Computed values

rearranged SiBrI$_3$⁺ → SiBrI$_2$ + I⁺ (gas phase) / ωB97M-V//ωB97X-D3(BJ) (remark: not checked against measurements) / energy of dissociation at 0 K 3.91 eV
neutral H atom interacting with a neutral Ta atom in vacuum, lowest electronic state found, relative to the separate atoms / scalar-relativistic ωB97M-V (remark: not checked against measurements; lacks spin-orbit coupling, which matters here) / interaction energy ΔE$_{int}$ at 1 Å 8.290 eV / interaction energy ΔE$_{int}$ at 1.1 Å 4.205 eV / interaction energy ΔE$_{int}$ at 1.2 Å 1.550 eV / interaction energy ΔE$_{int}$ at 1.3 Å -0.158 eV / interaction energy ΔE$_{int}$ at 1.4 Å -1.290 eV
Si, As at an interstitial site, net spin 1 μB at charge 0 and 0 μB at charge -1 / r²SCAN (remark: this method missed its lab check) / acceptor ionization energy (0/-1) 0.52 eV / (0/-1) acceptor level below the conduction band 0.25 eV
an isolated pair of neutral Sr and Tc atoms, lowest electronic state found, head-on collision, by centre-of-mass energy / scalar-relativistic MP2 (remark: not checked against measurements) / internuclear separation at closest approach for E = 30 eV 1.397 Å / internuclear separation at closest approach for E = 100 eV 1.140 Å / internuclear separation at closest approach for E = 300 eV 0.906 Å / internuclear separation at closest approach for E = 1000 eV 0.656 Å / internuclear separation at closest approach for E = 3000 eV 0.4674 Å
reduced-density amorphous InGaZnO$_4$ (ρ = 5.53 g cm⁻³), In atom (bonded to 5 O; to 6 O without the defect; 3.86 Å from the defect) at interstitial H (charge -1; as a hydroxyl; nearest metals Ga at 2.3 Å, Ga at 2.4 Å, Ga at 3.0 Å, Ga at 3.0 Å and Ga at 3.1 Å) / r²SCAN (remark: such values missed their lab check, which had only other elements; a learned potential made the glass; metals trap two of the electrons, and in HSE06 such forms are almost never as stable as charge +1; includes a lasting rearrangement of the glass) / C_Q (e²qQ/h) of ¹¹⁵In 264 MHz / electric-field-gradient (EFG) asymmetry η 0.36
aqueous cleavage of the Si-O bond of Si(OH)3-OC2H5 (a cluster model of deposited SiO2) by acid hydrolysis with H3O⁺, 3 further explicit waters, etchant at 1 mol/L, associative path / ωB97M-V/C-PCM//B3LYP-D4 (remark: this method missed its lab check; probably too high, as the hydronium must stay beside the bond) / Gibbs free energy barrier at 25 °C (largest rise from the reactants or any preceding minimum) 66.9 kJ mol⁻¹ / common logarithm of the transition-state theory (TST) rate per bond per second in 1 molar etchant at 25 °C 1.1
C in Fd-3m, interstitial N, in its lowest form at each charge / HSE / relaxation volume in charge state +1 with the Fermi level at the valence band maximum 9.6 Å³ / relaxation volume of the defect with charge +1, electron chemical potential at the CBM 10.5 Å³ / (dE_f/dε_∥)_min over orientations, (001) biaxial strain, tension positive, q = +1, E$_F$ = E$_{VBM}$ -742 meV/% / (dE_f/dε_∥)_max over orientations, (001) biaxial strain, tension positive, q = +1, E$_F$ = E$_{VBM}$ -154 meV/% / minimum ∂E$_{form}$/∂ε over orientations, uniaxial tension along [110] with lateral relaxation, charge state +1, Fermi level at E$_v$ -368 meV/% / upper limit over orientations of the formation energy vs. tensile strain slope, uniaxial stress along [110], charge +1, Fermi energy at the valence band edge -60 meV/%
aqueous wet-etch step in which H$_3$PO$_4$ breaks the Si-Cl bond of Si(SiH$_3$)$_3$-Cl (a cluster model for silicon previously etched with a halogen), 3 further explicit waters, etchant at 1 mol/L, associative path / ωB97M-V/SMD//B3LYP-D4 (remark: this method missed its lab check; the change with temperature is unreliable; rough, as its top isn't a saddle) / Gibbs free energy barrier at 80 °C (largest rise from the reactants or any preceding minimum) 80.7 kJ mol⁻¹ / common logarithm of the transition-state theory (TST) rate per bond per second in 1 molar etchant at 80 °C 0.9 / Gibbs free energy barrier at 160 °C (largest rise from the reactants or any preceding minimum) 96.4 kJ mol⁻¹ / common logarithm of the transition-state theory (TST) rate per bond per second in 1 molar etchant at 160 °C 1.3
polar Pca2₁ phase of Hf$_{0.5}$Zr$_{0.5}$O$_2$ with 6.25 cat.% Ce, (001) film at -1% biaxial strain, one quasi-random Hf15Zr15Ce2O64 cell, uniform polarization reversal through the tetragonal structure / LDA (remark: not checked against measurements) / transition-state energy for polarization switching, relative to the initial polar state 42.8 meV per formula unit / end-point energy difference of the switching path (final minus initial) at fixed dopant arrangement 2.7 meV per formula unit / spontaneous polarisation along c, taken as half the switched charge 56.0 μC cm⁻²
the product complex of the gas-phase reaction Mo(N(CH3)2)4 + SiH3OH → Mo(N(CH3)2)3(OSiH3) + HN(CH3)2, singlet; second reactant: a molecular model of a lone silanol, in its smallest model; surface modeled: silica / ωB97M-V//ωB97X-D3(BJ) (remark: not checked against measurements) / H(298 K) − ΣH(free reactants, 298 K) -69.4 kJ mol⁻¹
Al vacancy on Al-terminated Cmmm Al2Ti(001), ideal cut, lowest-energy termination, with the a axis shorter than b / r2SCAN + transition-state theory with r2SCAN vibrations (remark: this method missed its lab check on pure metals' adatoms; uses lower magnetic states in which it wasn't relaxed; this ideal face wouldn't be stable in equilibrium) / log10[D$_d$ (cm²/s)] across [100] at T = 300 °C -7.3 / decimal logarithm of the thickness-weighted surface mass diffusivity δD in cm³/s at 100 °C, across [100], in the stoichiometric crystal -26.4 / decimal logarithm of the thickness-weighted surface mass diffusivity δD in cm³/s at 300 °C, across [100], in the stoichiometric crystal -20.3 / decimal logarithm of the thickness-weighted surface mass diffusivity δD in cm³/s at 400 °C, across [100], in the stoichiometric crystal -18.6
hydroxylated monoclinic HfO2(-111), with 2.3 terminal OH and 2.3 bridging OH per nm², reaction O-H* + MoF6 → O-MoF5* + HF (first ligand exchange), 1.31 nm² cell / rev-vdW-DF2//r2SCAN+rVV10 (remark: not checked against measurements) / best-site reaction energy including product desorption, from separated reactants to separated products (best of the sites found) -1.69 eV
the reaction Al(CH3CH(CH2)CH3)2(Me-amd)* → Al(CH3CH(CH2)CH3)2* + Me-amd* on Al-terminated RuAl(100), Me-amd: N,N'-dimethylacetamidinate / RPBE//rev-vdW-DF2 (remark: no saddle was found on the path; the reactant is unbound in this method, so this means little; the top lies below the separated reactants or products) / top of the proposed energy profile, referenced to the adsorbed reactant -0.03 eV
the gas-phase dissociative ionization e⁻ + InCl3(OH2) → InCl3⁺ + H2O + 2 e⁻ / PBE0-D3(BJ)//ωB97X-D3(BJ) (remark: not checked against measurements) / thermochemical threshold at 0 K 11.59 eV
aqueous cleavage of the Si-B bond of SiH2(OH)-BH3⁻ (a cluster model of boron-doped silicon) by F⁻, 3 further explicit waters, etchant at 1 mol/L, direct path with no adduct / PBE0-D3(BJ)/SMD//B3LYP-D4 (remark: this method missed its lab check; continuum solvation is poor at so high a charge) / free energy of the pre-reaction complex with respect to the isolated reactants at 25 °C 22.8 kJ mol⁻¹ / relative Gibbs free energy of transition state 1 (H transfer, 25 °C, separated reactants = 0) 146.7 kJ mol⁻¹ / ΔG of the pre-cleavage intermediate measured from the separated reactants at 25 °C 79.9 kJ mol⁻¹ / Gibbs energy of the second transition state relative to the separated reactants (Si-F forms and Si-B breaks, 25 °C) 97.5 kJ/mol / Gibbs free energy of the product complex relative to the separated reactants at 25 °C -45.5 kJ mol⁻¹
CH$_3$CH(ads) → CH$_3$C(ads) + H(ads) on the Mo(321) surface / harmonic transition-state theory on r2SCAN+rVV10//rev-vdW-DF2 (remark: the same calculation in rev-vdW-DF2 missed its lab check on barriers) / log10 k$_{fwd}$ (s⁻¹) at 200 °C 10.5 / log10 k$_{fwd}$ (s⁻¹) at 300 °C 10.9 / log10 k$_{fwd}$ (s⁻¹) at 400 °C 11.2 / common logarithm of the rate constant of the back reaction in s⁻¹ per site, at 300 °C and unit coverages 2.9
SiO$_2$ on Si$_{0.75}$Ge$_{0.25}$(110) pseudomorphic to Si, Si dangling bond (backed by three Si, a centre of the Pb family) near the interface, 1.0 Å into the Si0.75Ge0.25 from interface 1 / TASK (remark: one site in one model; the same calculation in HSE06 failed its lab check on Si and SiC) / 0/-1 trap level above the Si$_{0.75}$Ge$_{0.25}$ valence band edge 0.39 eV
gaseous Ag(dmae), dmae: 2-dimethylaminoethoxo / PBE0-D3(BJ) / dipole moment of the molecule, μ 5.04 D / HOMO eigenvalue -5.55 eV / theoretical E$_{LUMO}$ − E$_{HOMO}$ 3.49 eV / ZPE 375.7 kJ mol⁻¹ / standard molar entropy at 298 K 392 J/(mol K) / strongest IR band position (harmonic) 2978 cm^-1
the gas-phase dissociation VCl⁺ → V⁺ + Cl / ωB97M-V//ωB97X-D3(BJ) (remark: not checked against measurements) / energy of dissociation at 0 K 3.51 eV
initially bare Ni(111), after adsorbing 14.4 H per nm², 0.62 nm² cell / r2SCAN+rVV10 (remark: from a provisional projection) / ⟨ICOHP⟩ of the H–Ni bonds of an fcc-site H adatom bonded to 3 Ni -1.52 eV / mean ICOBI per H–Ni bond for H adsorbed in an fcc hollow and coordinated to 3 Ni 0.21
bixbyite In$_2$O$_3$, F–H defect pair (F$_{i}$–H$_{i}$), charge +1, spin 1/2, about C1 symmetry, nucleus: In with 6 O at 2.10 to 2.22 Å, 2.22 Å from the atom with the most spin / PBEsol on HSE06 geometries (remark: the defect's images may have set the spin's place) / ¹¹⁵In nuclear quadrupole coupling constant -117 MHz / atomic spin population (Voronoi partitioning) 0.003 electrons
amorphous InGaZnO_x (In/Ga/Zn molar ratio 10/1/1), In atom (neighbours O at 2.04, 2.17, 2.26, 2.28 and 2.29 Å; nearest metal In at 2.99 Å; 2.83 Å from the defect) at an O vacancy holding one H (charge 0; as H on metal; the missing O was bonded to 4 In; nearest metals In at 1.9 Å, In at 2.3 Å, Zn at 2.6 Å, In at 2.8 Å and In at 2.9 Å) / LAK on r2SCAN geometries (remark: a learned potential made the glass; it may ionize in a larger cell; this form is never the stable one in HSE06) / l = 0 component of the spin population in the atom's PAW augmentation sphere 0.049 electrons / p-projected spin density integrated over the atomic PAW sphere 0.040 electrons / spin-up minus spin-down d occupation in the atom's PAW sphere 0.010 electrons
oxygen vacancy near the a-HfO$_2$/a-InGaZn$_4$O$_7$ interface, 0.6 Å into the amorphous InGaZn4O7 from interface 1, total charge 0, reaction: the O vacancy + H2 → 2 H on its cations / r²SCAN (remark: one path at one site in one model; the H2 is bound to the site; the products have a lower arrangement; not checked against measurements) / final-state energy on the reaction path, measured from the unreacted neutral site and isolated H$_2$ -0.15 eV
EtSH adsorbed on bare bixbyite Y2O3(111), coverage 0.52 per nm², intact / rev-vdW-DF2//r2SCAN+rVV10 (remark: not checked against measurements; at best metastable, as a reacted form is lower in r2SCAN+rVV10) / adsorbate binding energy E$_b$ (more negative = stronger binding) -0.97 eV
planar-constrained hexagonal h-Al$_{0.67}$Sc$_{0.33}$N with 8.33% of the cations replaced by Y, clamped to the wurtzite phase's (0001) plane at -1% biaxial strain, one quasi-random Al28Sc16Y4N48 cell / LDA (remark: not checked against measurements) / total energy relative to the wurtzite-structure film 230.9 meV per formula unit
gas-phase addition pathway from MoO$_2$Cl$_2$ + H$_2$ to MoH(O)(OH)Cl$_2$ / ωB97X-D3(BJ) / activation entropy ΔS‡ at 298 K and 1 bar for the singlet pathway from isolated reactants -111.4 J/(mol K) / zero-point energy correction to the activation enthalpy from separated reactants (singlet pathway) 10.5 kJ mol⁻¹
one gallium atom incorporated on the iridium sublattice of IrSi at 0.6 Å below the silicon-terminated (011) face, axes b < a < c, Ga relaxes off the site / RPBE on rescaled rev-vdW-DF2 geometries (remark: the same calculation in rev-vdW-DF2 missed its lab check on pure metals) / substitution energy E$_{sub}$ with GaH$_3$ gas minus 3/2 H$_2$ as the Ga reservoir and solid Ir as the Ir reservoir -0.59 eV
gas-phase dissociative electron attachment e⁻ + AlHMe2 → AlHMe + CH3⁻ / PBE0-D3(BJ)//ωB97X-D3(BJ) (remark: not checked against measurements) / thermochemical threshold at 0 K 3.45 eV
gaseous AlH2I, name: dihydridoiodoaluminium / CCSD(T)//ωB97X-D3(BJ) (remark: not checked against measurements) / electron affinity (vertical) 0.29 eV / adiabatic electron affinity 0.89 eV / vertical detachment energy of the anion 1.71 eV
the gas-phase oxidative addition CuI + HCl → CuHClI / ωB97M-V//ωB97X-D3(BJ) / tunneling factor κ from the Eckart model at 100 °C for the triplet pathway's highest transition state 1 / tunneling factor κ from the Eckart model at 200 °C for the triplet pathway's highest transition state 1 / tunneling factor κ from the Eckart model at 300 °C for the triplet pathway's highest transition state 1 / tunneling factor κ from the Eckart model at 400 °C for the triplet pathway's highest transition state 1
ZnO, N–Zn defect pair (N$_{O}$–Zn$_{i}$), charge +2, spin 1/2, about C1 symmetry, nucleus: Zn with 4 O at 1.92 to 2.26 Å, 1 N at 2.11 Å and 5 Zn at 2.48 to 2.65 Å, part of the defect, 2.11 Å from the atom with the most spin / PBEsol on HSE06 geometries (remark: the sign means little, as η is near 1) / zinc-67 nuclear quadrupole coupling constant (NQCC) 16.5 MHz
GaN (10$\bar{1}$0) surface, no adsorbates, etch step *GaCl + Cl2(g) → *GaCl-Cl + Cl (on 1 N) (Cl2 splitting its Cl-Cl bond; once the site has reacted with 1 Cl2), 0.99 nm² cell / HSE06-D3(BJ)//r2SCAN+rVV10 (remark: not checked against measurements; other bonds change too; the product is barely a minimum; the product isn't quite the equation's) / energy of the product relative to the separated reactants -2.39 eV